Simulation summary

r²SCAN gives S_Ni at the (111) twin boundary of MnP-type NiSi (X_Ni substitutional at the GB, distance to GB plane 0.8 Å, one X atom per 1.14 nm²) (remark: not checked against measurements) an E_seg vs. substitutional solute in bulk NiSi (E_seg < 0: segregation favored) of -1.12 eV.